{"compound": "Pca2_1 ZrO₂ (100) slab in vacuum (4 cation layers)", "system": "polarization along c, H₂O adsorbed on both sides, 2 per side per 26 Å² surface cell", "method": "r2SCAN+rVV10", "remark": "not checked against measurements", "separation of cation layers 1 and 2 (layer 1 outermost, mean of the two faces) [angstrom]": 2.664, "separation of cation layers 2 and 3 (layer 1 outermost, mean of the two faces) [angstrom]": 2.649}
{"compound": "a free-standing (010) film of 6 cation layers cut from polar orthorhombic (Pca21) Hf0.5Zr0.5O2", "system": "polar axis c, Hf and Zr in alternate planes, with 1 × (O replaced by NH) on each face per 27 Å² cell", "method": "r2SCAN+rVV10", "remark": "not checked against measurements; sensitive to the arrangement of H", "vertical distance from cation layer 1 to cation layer 2, counted from the face where the vacuum level is higher [angstrom]": 2.527, "vertical distance from cation layer 2 to cation layer 3, counted from the face where the vacuum level is higher [angstrom]": 2.688, "vertical distance from cation layer 3 to cation layer 4, counted from the face where the vacuum level is higher [angstrom]": 2.349, "vertical distance from cation layer 4 to cation layer 5, counted from the face where the vacuum level is higher [angstrom]": 2.686, "vertical distance from cation layer 5 to cation layer 6, counted from the face where the vacuum level is higher [angstrom]": 2.530}
{"compound": "Pca2_1 HfO₂ (101) slab in vacuum (3 cation layers)", "system": "polar axis along c, clean surfaces, labeled by the as-cut polarization", "method": "r2SCAN+rVV10", "remark": "not checked against measurements; the film left that phase as it relaxed, and what it became depends on the search", "separation of cation layers 1 and 2 (layer 1 at the face with positive polarization charge) [angstrom]": 1.650, "separation of cation layers 2 and 3 (layer 1 at the face with positive polarization charge) [angstrom]": 1.650}